{"compound": "LaMgNiAl", "space_group": "Cmc21, orthorhombic", "method": "r2SCAN meta-GGA", "resistivity × MFP, worst axis [×10⁻¹⁶ Ω m²]": 33.1}
{"compound": "Y2Pd3CuSn4", "space_group": "P-4m2, tetragonal", "method": "r2SCAN meta-GGA", "resistivity × MFP, worst axis [×10⁻¹⁶ Ω m²]": 17.2}
{"compound": "WMo2Ga8", "space_group": "C2/m, monoclinic", "method": "r2SCAN meta-GGA", "resistivity × MFP, worst axis [×10⁻¹⁶ Ω m²]": 216}
{"compound": "ScZrRuGa", "space_group": "P4mm, tetragonal", "method": "r2SCAN meta-GGA", "resistivity × MFP, worst axis [×10⁻¹⁶ Ω m²]": 41.6}
{"compound": "Y2Pd3AgGa4", "space_group": "P-4m2, tetragonal", "method": "r2SCAN meta-GGA", "resistivity × MFP, worst axis [×10⁻¹⁶ Ω m²]": 28.1}
{"compound": "Sr3PtBi3", "space_group": "C2/m, monoclinic", "method": "r²SCAN+rVV10", "resistivity × MFP, worst axis [×10⁻¹⁶ Ω m²]": 78.0}
{"compound": "Ce3W2N6", "space_group": "I4/mmm", "method": "r2SCAN meta-GGA", "resistivity × MFP, worst axis [×10⁻¹⁶ Ω m²]": 83.0}
{"compound": "NiZnSn", "space_group": "P4/nmm, tetragonal", "method": "r2SCAN meta-GGA", "resistivity × MFP, worst axis [×10⁻¹⁶ Ω m²]": 10.1}
{"compound": "CaPd3Sn2", "space_group": "C2/m", "method": "r2SCAN meta-GGA", "resistivity × MFP, worst axis [×10⁻¹⁶ Ω m²]": 32.9}
{"compound": "Mg2Rh5SnB2", "space_group": "P4/mbm, tetragonal", "method": "r2SCAN meta-GGA", "resistivity × MFP, worst axis [×10⁻¹⁶ Ω m²]": 38.5}
{"compound": "La2Mg4NiCu", "space_group": "Amm2", "method": "r2SCAN meta-GGA", "resistivity × MFP, worst axis [×10⁻¹⁶ Ω m²]": 37.4}
{"compound": "La2Sc3Si4", "space_group": "P21/c, monoclinic", "method": "r2SCAN meta-GGA", "resistivity × MFP, worst axis [×10⁻¹⁶ Ω m²]": 37.0}